Mo4Se3STe4, sheet
functional: PET-MAD-S 1.6 (machine-learned potential)
remark: doubtful: the cell and its end members may not have kept one structure
enthalpy of mixing from the two-dimensional end members MoSTe and MoSeTe of the same structure type: -2.960 meV per atom